First-principles data

DFT-r2SCAN run on InAl2Ga2Sb5 (Imm2) finished: mean electron mass = 0.05 electron masses
MACE-MPA-0 (machine-learned potential) run on sodium strontium arsenide NaSrAs (F-43m, #216) finished: energy of formation = -0.84 eV per atom
DFT-HSE06 run on tantalum niobium carbide TaNbC (P3m1, #156), neutral tantalum-on-niobium antisite defect, cell size N_atoms = 27 finished: density of states within about 0.4 eV of the Fermi level = 0.189 states/eV per atom
DFT-r2SCAN run on intermetallic YPdAuAg (I-4m2, #119) finished: volume = 18.8 Å³ per atom
DFT-PBEsol run on La2CoPtGe4 (Amm2), (110) surface, 7.6 Å film finished: net moment = 0.04 μB per atom
DFT-r2SCAN run on intermetallic BaAu2In (R-3m, #166), lanthanum replacing barium, 1 out of 8 finished: substitution energy = 0.15 eV
DFT-PBEsol run on yttrium iron germanide Y3Fe2Ge7 (P2/m, #10) finished: density of states within about 0.4 eV of the Fermi level = 0.570 states/eV per atom
DFT-HSE06 run on intermetallic CaYAgAl (F-43m, #216) finished: density of states within about 0.4 eV of the Fermi level = 0.433 states/eV per atom